Computed values

crystal, case, functional, remark, result
"Si(100)-(2×1), with one H on each dimer atom, carrying the product of Si-H* + MoCl5 → Si-MoCl4* + HCl", "reaction MoCl4* + H2 → MoHCl3* + HCl, 1.18 nm² cell", optB88-vdW//r²SCAN+rVV10, not checked against measurements, energy barrier with respect to the adsorbed state 0.95 eV; ETS relative to the separated reactants 0.90 eV; ΔEr for forming the adsorbed products from the non-interacting reactants 0.80 eV; reaction energy from the separated reactants to the separated products 1.05 eV; by-product desorption energy 0.25 eV
hydroxylated α-cristobalite SiO₂(101) with 4.9 single silanols per nm², "reaction O-MoCl4* + BH3 → O-MoHCl3* + BH2Cl (ligand swap with a co-reactant; following O-H* + MoCl5 → O-MoCl4* + HCl; the grafted Mo is bonded to one O of the surface), 1.63 nm² cell", r²SCAN+rVV10, not checked against measurements, "activation energy with respect to the adsorbed reactant 0.69 eV; ETS relative to separated reactants -0.34 eV; Ea,rev (from adsorbed products) 0.47 eV; overall energy barrier including desorption (largest rise from any state to a later one) 1.01 eV"